Calculations on monoclinic Zn<sub>2</sub>Be<sub>4</sub>SeS<sub>5</sub> (Cm) with r2SCAN+rVV10 yield an elastic shear modulus of 54 GPa and a modulus of elasticity of 134 GPa.
With DFT-HSE06, we obtain for orthorhombic MgZnO<sub>2</sub> (Pmc2<sub>1</sub>) an atomic volume of 11.9 Å³/atom.
With r2SCAN+rVV10, we obtain for cubic In<sub>15</sub>AlN<sub>16</sub> (I-43m) a computed VBM–CBM gap of 0.07 eV.
With DFT-r2SCAN, we obtain for trigonal Hf<sub>2</sub>Nb<sub>3</sub>Sn<sub>2</sub>C<sub>4</sub> (P-3m1) a mass density of 9.24 g/cm³, a formation energy with respect to competing phases of 64 meV atom⁻¹, an atomization energy per atom of 6.92 eV/atom and an electronic DOS g(E<sub>F</sub>) of 0.20 per eV per atom.
Calculations on a (110)-oriented surface of Pu2C3-type yttrium sesquicarbide with DFT-r2SCAN yield a r2SCAN energy change on adsorption of H<sub>2</sub> without dissociation of -0.20 eV.
Calculations on orthorhombic Sr<sub>2</sub>Bi<sub>2</sub>O<sub>5</sub> (Pnma) with DFT-HSE06 yield a computed direct band gap of 3.27 eV and a computed SOC-corrected band gap of 3.16 eV.
Calculations on rhombohedral Sc<sub>3</sub>V<sub>6</sub>C<sub>8</sub> (R-3) with DFT-r2SCAN yield a bulk modulus K of 202 GPa.
With DFT-HSE06, we obtain for orthorhombic Be<sub>3</sub>SeS<sub>2</sub> (Cmc2<sub>1</sub>) a computed VBM–CBM gap of 3.75 eV.
Calculations on Cr4Mo2O9 (P-3c1) with r2SCAN+U yield a bulk modulus K of 220 GPa.
Calculations on the (010) surface of TaZnGa2 (Cmmm) with DFT-r2SCAN yield a work function of 4.85 eV.
Calculations on IrCu3H6 (Im-3m) with r2SCAN+rVV10 yield a net magnetic moment μ of 0.00 μB per atom.
With DFT-r2SCAN, we obtain for K2NbSbO6 (Fm-3m) an atomic volume of 12.6 Å³/atom.
Calculations on LaTaOF6 (P21) with r2SCAN with spin-orbit coupling, ΔSCF scaled to measurement yield an A-band excitation energy of Bi(III) of 5.44 eV.
Calculations on orthorhombic Cs<sub>2</sub>Mg<sub>3</sub>Te<sub>4</sub> (Ibam) with r2SCAN+rVV10 yield a bulk modulus K of 20 GPa.
With DFT-r2SCAN, we obtain for CdIr2S4 (Fd-3m) a heat of formation of -0.61 eV/atom.
With r2SCAN+rVV10, we obtain for tetragonal BeAl<sub>2</sub>SnP<sub>4</sub> (I-4) a mass density of 3.15 g/cm³, a formation energy with respect to competing phases of 7 meV atom⁻¹ and an atomization energy per atom of 4.14 eV/atom.
Calculations on NaMgCd3InO6 (C2) with DFT-r2SCAN yield a net magnetic moment μ of 0.00 μB per atom.
Calculations on hexagonal NaSrP (P-62m) with DFT-r2SCAN yield a bulk modulus K of 41 GPa.
With DFT-r2SCAN, we obtain for orthorhombic AgPbRu<sub>2</sub>O<sub>7</sub> (Imma) a bulk modulus K of 164 GPa.
With r2SCAN+rVV10, we obtain for trigonal Gd<sub>2</sub>YHO<sub>3</sub>ClF (P-3m1) an elastic shear modulus of 35 GPa and a modulus of elasticity of 87 GPa.
Calculations on cubic Co<sub>16</sub>Ni<sub>13</sub> (I-43m) with DFT-r2SCAN yield a bulk modulus K of 210 GPa.
With r2SCAN+rVV10, we obtain for Ba5Hg3O (P4/mmm) an atomic volume of 34.0 Å³/atom.
With DFT-r2SCAN, we obtain for Li2Nd2Si3 (Cmcm) (remark: 4f moments left out) a net magnetic moment μ of 0.00 μB per atom.
Calculations on a (11-2)-oriented surface of monoclinic Sc<sub>2</sub>Hf<sub>3</sub>Pt<sub>3</sub>Cu<sub>2</sub>Sn<sub>5</sub> (C2) with DFT-r2SCAN yield an E<sub>surf</sub> of 1.65 J m-2.